Calculations on MoF6 adsorbed on a full inhibitor layer of 3-hexyne (bound by hexyne → C6H9* + ½ H2; 2.8 per nm²), less one molecule per cell, on bare TiN(100) (1.78 nm² cell) with r2SCAN+rVV10 (remark: its electronic state is in doubt) yield a closest approach of the molecule's F to any surface Ti atom of 1.99 angstrom, a vertical position of the precursor's Mo atom relative to the topmost non-hydrogen atom of the unperturbed layer, positive above of -2.6 angstrom and a Bader charge of the adsorbate of -1.85 e.